DFT results

Task: estimate the r2SCAN + SOC result for KAlH₄P₄O₁₄ (P-1).
Answer: spin-orbit-induced spin splitting in the valence band 0.00 meV, valence-band linear Rashba/Dresselhaus spin-splitting coefficient 0.00 eV Å, conduction band spin-splitting energy 0.00 meV and linear spin-splitting coefficient of the conduction band 0.00 eV Å

Q: What does r2SCAN + SOC give for Rb₂SrCr₂O₈ (R-3m)?
A: The spin-orbit-induced spin splitting in the valence band is 0.00 meV, the valence-band linear Rashba/Dresselhaus spin-splitting coefficient is 0.00 eV Å, the conduction band spin-splitting energy is 0.00 meV and the linear spin-splitting coefficient of the conduction band is 0.00 eV Å.

Task: estimate the r2SCAN + SOC result for Tl₂MgTe₂ (Ibam).
Answer: spin-orbit-induced spin splitting in the valence band 0.00 meV, valence-band linear Rashba/Dresselhaus spin-splitting coefficient 0.00 eV Å, conduction band spin-splitting energy 0.00 meV and linear spin-splitting coefficient of the conduction band 0.00 eV Å

Q: What does r2SCAN + SOC give for sodium manganate(VII) (P2₁/c)?
A: The spin-orbit-induced spin splitting in the valence band is 0.00 meV, the valence-band linear Rashba/Dresselhaus spin-splitting coefficient is 0.00 eV Å, the conduction band spin-splitting energy is 0.00 meV and the linear spin-splitting coefficient of the conduction band is 0.00 eV Å.

Task: estimate the r2SCAN + SOC result for C₈H₈AgN₃O₃ (P-1).
Answer: spin-orbit-induced spin splitting in the valence band 0.00 meV, valence-band linear Rashba/Dresselhaus spin-splitting coefficient 0.00 eV Å, conduction band spin-splitting energy 0.00 meV and linear spin-splitting coefficient of the conduction band 0.00 eV Å

Q: What does r2SCAN + SOC give for C₁₈H₁₆Cl₄N₂O₂ (P-1)?
A: The spin-orbit-induced spin splitting in the valence band is 0.00 meV, the valence-band linear Rashba/Dresselhaus spin-splitting coefficient is 0.00 eV Å, the conduction band spin-splitting energy is 0.00 meV and the linear spin-splitting coefficient of the conduction band is 0.00 eV Å.

Task: estimate the r2SCAN + SOC result for huntite-type LuAl₃(BO₃)₄.
Answer: spin-orbit-induced spin splitting in the valence band 0.00 meV and conduction band spin-splitting energy 2 meV

Q: What does r2SCAN + SOC give for FrRbSeO₃ (P-3m1)?
A: The spin-orbit-induced spin splitting in the valence band is 0.00 meV, the valence-band linear Rashba/Dresselhaus spin-splitting coefficient is 0.00 eV Å, the conduction band spin-splitting energy is 0.00 meV and the linear spin-splitting coefficient of the conduction band is 0.00 eV Å.

Q: What does r2SCAN + SOC give for Ba₂SnSe₂S₂ (P2₁/m)?
A: The spin-orbit-induced spin splitting in the valence band is 0.00 meV, the valence-band linear Rashba/Dresselhaus spin-splitting coefficient is 0.00 eV Å, the conduction band spin-splitting energy is 0.00 meV and the linear spin-splitting coefficient of the conduction band is 0.00 eV Å.

Task: estimate the r2SCAN + SOC result for C10H18BrNO4S (P21).
Answer: spin-orbit-induced spin splitting in the valence band 1 meV and conduction band spin-splitting energy 0.00 meV

Task: estimate the r2SCAN + SOC result for Ba₄AsS₂Br (P2/m).
Answer: spin-orbit-induced spin splitting in the valence band 0.00 meV, valence-band linear Rashba/Dresselhaus spin-splitting coefficient 0.00 eV Å, conduction band spin-splitting energy 0.00 meV and linear spin-splitting coefficient of the conduction band 0.00 eV Å

Task: estimate the r2SCAN + SOC result for ZnRh₂Se₄ (Fd-3m).
Answer: spin-orbit-induced spin splitting in the valence band 0.00 meV, valence-band linear Rashba/Dresselhaus spin-splitting coefficient 0.00 eV Å, conduction band spin-splitting energy 0.00 meV and linear spin-splitting coefficient of the conduction band 0.00 eV Å

Q: What does r2SCAN + SOC give for LaInOSe₂ (Aem2)?
A: The spin-orbit-induced spin splitting in the valence band is 0.00 meV and the conduction band spin-splitting energy is 6 meV.

Task: estimate the r2SCAN + SOC result for calcium yttrium aluminate (I4mm).
Answer: spin-orbit-induced spin splitting in the valence band 0.00 meV and conduction band spin-splitting energy 0.00 meV

Task: estimate the r2SCAN + SOC result for Cu₂Zn₃(AsO₄)₄ (P1).
Answer: spin-orbit-induced spin splitting in the valence band 7 meV and conduction band spin-splitting energy 1 meV

Q: What does r2SCAN + SOC give for AcIO₅ (C2/c)?
A: The spin-orbit-induced spin splitting in the valence band is 0.00 meV, the valence-band linear Rashba/Dresselhaus spin-splitting coefficient is 0.00 eV Å, the conduction band spin-splitting energy is 0.00 meV and the linear spin-splitting coefficient of the conduction band is 0.00 eV Å.